First-principles data

| Crystal | Symmetry | System | Functional | Result |
|---|---|---|---|---|
| Rh₂Ga₅ | P1̄ | - | mBEEF | near-Fermi-level density of states (DOS, window half-width ≈ 0.4 eV) 0.211 states/eV per atom |
| Hf3Ti2Sb3 | P63/mcm | neutral Sb-on-Ti antisite, 32-atom cell | r²SCAN | near-Fermi-level density of states (DOS, window half-width ≈ 0.4 eV) 0.731 states/eV per atom |
| Rh7Pt5 | C2/m | Au substituting for Pt (next to 3 Pt and 9 Rh), 10% Au | GGA-PBEsol | near-Fermi-level density of states (DOS, window half-width ≈ 0.4 eV) 1.541 states/eV per atom |
| Sc₂SbSe | P6̄m2 | antimony-site bismuth, 1 in 12 | HSE | near-Fermi-level density of states (DOS, window half-width ≈ 0.4 eV) 0.365 states/eV per atom |
| In3BiTe4 | I4/mmm | - | SG4 | near-Fermi-level density of states (DOS, window half-width ≈ 0.4 eV) 0.477 states/eV per atom |
| NbVS₅ | P2₁/m | vanadium-site tantalum, 1 in 4 | HSE06+D3(BJ) | near-Fermi-level density of states (DOS, window half-width ≈ 0.4 eV) 0.080 states/eV per atom; spin polarization near the Fermi level 3.41 %; net μ_spin per cell 5.902 μB; maximum local spin moment 1.744 μB |
| NbIrZn | P6̄2m | zinc-site lithium, 1 in 9 | LDA | near-Fermi-level density of states (DOS, window half-width ≈ 0.4 eV) 0.686 states/eV per atom |
| Zr₂TiIn | P4/mmm | neutral indium-site vacancy, 32-atom cell | r²SCAN+SOC | near-Fermi-level density of states (DOS, window half-width ≈ 0.4 eV) 1.107 states/eV per atom |
| Co₂ZnSn₄ | R3̄m | neutral zinc-on-cobalt antisite, 28-atom cell | r²SCAN | near-Fermi-level density of states (DOS, window half-width ≈ 0.4 eV) 0.445 states/eV per atom |
| Fe3Co2Ni5 | P3m1 | Cu substituting for Ni (site 5 of 5), 20% Cu | r²SCAN | near-Fermi-level density of states (DOS, window half-width ≈ 0.4 eV) 0.909 states/eV per atom; spin polarization near the Fermi level -70.07 %; net μ_spin per cell 14.67 μB; maximum local spin moment 2.770 μB |
| Ca₃GaO | Pm3̄m | - | SCAN+rVV10 | near-Fermi-level density of states (DOS, window half-width ≈ 0.4 eV) 0.541 states/eV per atom |
| Sc₃Ir₃Ge₂Si | P31m | neutral iridium-site vacancy, 27-atom cell | GGA-PBEsol | near-Fermi-level density of states (DOS, window half-width ≈ 0.4 eV) 0.408 states/eV per atom |